First-principles data

According to HSE06 hybrid DFT, a neutral vacant bromine site (site 1 of 3) in K₂CuBr₃ (Pnma) (48-atom cell, from the pure elements) (remark: doubtful: it includes the strain energy of another functional's geometry) has a formation energy of 3.84 eV.

At the r²SCAN+D3(BJ)-ATM level, an oxygen atom occupying a boron lattice site in AlB2-type scandium diboride (P6/mmm) (1 in 16) shows a substitution energy of -0.55 eV.

At the r2SCAN meta-GGA level, Ba2Mg4Sn3Ge (C222) shows a lattice constant a of 6.841 Å, a lattice constant b of 6.878 Å and a lattice constant c of 12.04 Å.

At the r2SCAN meta-GGA level, a mercury atom occupying an indium lattice site (site 1 of 4) in In₄GaAl₂N₇ (Cm) (1 in 8) shows a substitution energy of 3.63 eV.

According to mBEEF, Ba₄Ag₂Ga (R-3m) has a density of states within about 0.4 eV of the Fermi level of 0.757 states/eV per atom.

At the vdW-DF-cx level, a rhenium atom occupying an aluminum lattice site in manganese aluminum (MnAl) (Pm-3m) (1 in 16) (remark: doubtful) shows a density of states within about 0.4 eV of the Fermi level of 1.168 states/eV per atom, a spin polarisation near the Fermi level of -52.59 %, a net spin moment of the cell of 26.57 μB and a largest spin moment on one atom of 2.177 μB.

At the PBEsol+DMFT level, W₂MoVO₈ (Cmm2) (remark: doubtful: the result may owe much to the strain of another method's geometry) shows a largest lasting moment of a d shell in the paramagnet of 0.772 μB and a largest instantaneous moment of a d shell of 1.747 μB.

At the vdW-DF2 level, Nb₂GaN (P6₃/mmc) shows a density of states within about 0.4 eV of the Fermi level of 0.506 states/eV per atom.